Compound  Space group  Case  Functional  Remark  Result
ordered SnS₁.₅Se₀.₅  -  two-dimensional structure, uniaxially strained by +6% along a shortest lattice vector  LDA  -  E(ε) − E(0) 25.42 meV atom⁻¹; uniaxial stress as force per unit width (positive for tension) 3.303 N/m
ordered In₀.₅Ga₀.₂₅Al₀.₂₅P₀.₅As₀.₅  Pm  (010) in-plane biaxial strain of +3.6%  PBE  -  E(ε) − E(0) 24.61 meV atom⁻¹; ⟨σ∥⟩ (tension positive) 4.184 GPa
AlGa₂N₃  Immm  ε_[100] = -2%, uniaxial  PET-MAD-S 1.6 (machine-learned potential)  -  E(ε) − E(0) 5.271 meV atom⁻¹; uniaxial stress σ (positive in tension) -9.642 GPa
ordered Pt₂Ge₀.₂₅Si₀.₇₅  P2/m  (001) in-plane biaxial strain of +0.5%  PET-OMAD-S (machine-learned potential)  -  E(ε) − E(0) 0.680 meV atom⁻¹; ⟨σ∥⟩ (tension positive) 1.377 GPa
Sn₃Sb₂  Pn3̄m  (001) in-plane biaxial strain of -1%  PET-OMat-S (machine-learned potential)  -  E(ε) − E(0) 0.644 meV atom⁻¹; ⟨σ∥⟩ (tension positive) -0.245 GPa
LiNbO3-type TiMnO₃  -  (0001) in-plane biaxial strain of +3%  rigid-ion Morse (force field)  -  E(ε) − E(0) 20.94 meV atom⁻¹; ⟨σ∥⟩ (tension positive) 10.04 GPa
CoAg2Al5  P-3m1  +0.8% uniaxial strain along [0001]  EAM (force field)  doubtful: it relaxed to a cell whose proportions differ from the given one's by over 8%  E(ε) − E(0) 0.252 meV atom⁻¹; uniaxial stress σ (positive in tension) 0.640 GPa
Sn₃S₅Se  P3m1  (0001) in-plane biaxial strain of +0.75%  PET-MAD-S 1.6+D3(BJ) (machine-learned potential)  -  E(ε) − E(0) 1.300 meV atom⁻¹; ⟨σ∥⟩ (tension positive) 1.171 GPa